With rev-vdW-DF2, we obtain for monoclinic ZrSnSSe3 (#8) a formation energy of -0.85 eV per atom.
Calculations on Ti4PAsSb2 (P2/m) with PBEsol yield a formation energy of -0.78 eV per atom.
With PET-MAD-S 1.6 (machine-learned potential), we obtain for Be2ZnCd2SSe4 (P1) (Cm order with 42% unlike pairs) a mean atomic volume of 21.8 Å3/atom.
Calculations on PbSn2HgSe4 (Cmmm) with r²SCAN yield a DOS within ~0.2 eV of EF of 0.133 states/eV per atom.
Calculations on tetragonal Pb4CdTe5 (#139) (under biaxial strain of -1% in the (001) plane) with HSE06 yield a mean atomic volume of 32.7 Å3/atom.
With PBEsol, we obtain for Bi3CuSiSe7 (P63) a mean atomic volume of 24.5 Å3/atom.
With MACE-MPA-0 (machine-learned potential), we obtain for monoclinic Co4Ru3Al (#8) a formation energy of 0.02 eV per atom.
With PBEsol, we obtain for monoclinic ZnSb2SeSCl2 (#8) (constrained to the HgSb2SeSCl2 lattice) a mean NN distance of 2.601 Å and a mean Zn-site bond distance (CN = 12) of 3.441 Å.
Calculations on orthorhombic PdAu4 (#71) with LDA (VWN) yield a DOS within ~0.2 eV of EF of 0.354 states/eV per atom.
Calculations on cubic La3Cu3Sb4 (#220) (under biaxial strain of -1.5% in the (110) plane) with r²SCAN yield a theoretical VBM–CBM gap of 0.37 eV.
Calculations on trigonal YLuN2 (#164) (under biaxial strain of +2.4% in the (0001) plane) with HSE06 yield a theoretical minimum direct band gap of 1.625 eV, an E(ε) − E(0) of 20.48 meV per atom and an average in-plane normal stress (+ tensile, − compressive) of 9.171 GPa.
With PET-MAD-S 1.6 (machine-learned potential), we obtain for In4N3P (Cm) (+0.8% biaxial strain in the (001) plane) a mean atomic volume of 17.9 Å3/atom.
Calculations on rhombohedral In2Ga2N3As (#160) with PET-OMAD-S (machine-learned potential) yield a shear modulus (VRH average) of 39.45 GPa, a modulus of elasticity (Hill average) of 105.9 GPa, a single-crystal elastic constant C11 of 164.9 GPa, a single-crystal elastic constant C12 of 92.69 GPa, a single-crystal elastic constant C13 of 69.22 GPa and a single-crystal elastic constant C33 of 214.7 GPa.
With PBEsol, we obtain for trigonal MgHg2Te3 (#164) a DOS within ~0.2 eV of EF of 0.516 states/eV per atom.
Calculations on C6H6AlIO2 (P-1) with vdW-DF2 yield a theoretical minimum direct band gap of 3.122 eV.
Calculations on MnAuZn6 (P4/mmm) (spins alternating (001) planes) with PBEsol yield a net spin moment of 0.00 μB/atom.
With revTPSS, we obtain for O (R-3m) (at 1.5 GPa) a net spin moment of 1.00 μB/atom.
Calculations on tetragonal LaRu2Zn2C (#123) with HSE06 yield a mean atomic volume of 15.8 Å3/atom.
With r²SCAN, we obtain for CoNi2V2O8 (Cmce) a theoretical Eg sampled on the k-grid (possibly larger than the full-zone gap, set to 0 when less than 0.1 eV) of 1.35 eV.
Calculations on tetragonal NbPd (#123) with r²SCAN yield a formation energy of -0.32 eV per atom.
Calculations on tetragonal MnOF (#92) with r²SCAN (remark: not the ground state) yield a mean atomic volume of 10.7 Å3/atom.
With r²SCAN, we obtain for tetragonal W6PtRh (#123) (pressure: 3 GPa) a volume change of -0.937 %.
With PBEsol+DMFT, we obtain for Ti3Co13 (P-6m2) (at 16 GPa) a largest long-lived d-shell local moment in the paramagnetic state of 0.513 Bohr magnetons, a largest instantaneous d-shell moment m_inst of 1.616 Bohr magnetons and a quasiparticle mass enhancement of 1.682.
With MS-PBEl, we obtain for cubic Ru2Si3Ge (#224) (constrained to the Co2Si3Ge lattice) a DOS within ~0.4 eV of EF of 0.511 states/eV per atom.